First-principles data

Formula  Symmetry  Method  Remark  Transverse elastic wave velocity in the polycrystal [km s⁻¹]  Debye temperature from elastic wave velocities [K]
TiZr5HfSc  Amm2, orthorhombic  MACE-MPA-0 (machine-learned potential)  -  2.454  290.0
Zn4Cd4Te3S5  Cm, monoclinic  PET-MAD-S 1.6+D3(BJ) (machine-learned potential)  -  1.947  222.2
AuAg3Ta8  P1, triclinic  EAM (force field)  doubtful: it relaxed to a cell whose proportions differ from the given one's by over 8%  1.841  234.0
AlCrZrC  P-6m2, hexagonal  PBEsol  -  3.884  532.4
MoRuIrO6  P3m1  PBEsol  -  3.223  509.2
Al6Ga4PdAgLi6  P-62m, hexagonal  HSE06  -  2.899  383.1
LiRbH2Br3Cl  P1, triclinic  PET-MAD-S 1.6 (machine-learned potential)  -  1.420  158.2
AlFe3Sc2  P63/mmc, hexagonal  PBEsol  -  3.080  425.1
Mo5Ti3Ta  Cm, monoclinic  EAM (force field)  -  3.067  401.7
Pt2Ti4SiGe3  Amm2, orthorhombic  PET-MAD-S 1.6 (machine-learned potential)  -  2.822  375.1
Mg3CdTa2Pd18  I4mm  MACE-MPA-0 (machine-learned potential)  -  2.344  310.8
Pb4WMo3Hf8  I4/mmm, tetragonal  PET-OMat-S (machine-learned potential)  doubtful: it relaxed to a cell whose proportions differ from the given one's by over 8%  1.660  200.7
CuCo2NbTi  Pmc21, orthorhombic  PBEsol  -  2.858  404.6
Ni6Ru2SiGe3  Pm, monoclinic  PET-OMat-S (machine-learned potential)  -  2.425  351.8
In3ScGa2N6  P1, triclinic  PET-OMat-S (machine-learned potential)  -  3.241  443.7
Pd2Co3NiSn8  P1  MACE-MPA-0 (machine-learned potential)  -  2.256  281.5
BiCuO3  P21/c, monoclinic  PBEsol  -  1.949  269.7
Al6Pd4Nb3Hf3  Amm2, orthorhombic  PET-OMAD-S (machine-learned potential)  -  2.378  308.4
NiPtCu12  P-1  MACE-MPA-0 (machine-learned potential)  -  2.286  331.5
GaAlRh2Ir2Ca4  C2, monoclinic  PET-MAD-S 1.6 (machine-learned potential)  -  2.424  294.8
AlAgSiTe3Se  P1, triclinic  MACE-MPA-0 (machine-learned potential)  -  1.775  188.7
HgZn3Cd6Se2Te8  Pm, monoclinic  PET-MAD-S 1.6 (machine-learned potential)  -  1.643  173.0
BiIr2AsS2  P21, monoclinic  r2SCAN  -  2.891  363.5
Pt4Cd4Si3Ge  Pm, monoclinic  PET-OMAD-S (machine-learned potential)  doubtful: it relaxed to a cell whose proportions differ from the given one's by over 8%  1.583  208.6